DFT results

r²SCAN+rVV10 gives a C atom (bonded to H, 2 C and Hf; one of 10 alike) of intact adsorbed HfCp2Cl2 on dried amorphous SiO2 substrate with exposed, strained silicon sites and 1.4 × 10¹⁴ free OH groups per cm² (adsorbed at an areal density of 0.69/nm²) (remark: one small patch, and a learned potential made the glass; the surface is metastable, as it has a lower form) a bond length C-H of 1.08 Å, a bond length C-C of 1.42 Å, a bond length C-Hf of 2.47 Å and a height above the adsorbate-free surface's top heavy atom of 3.4 Å.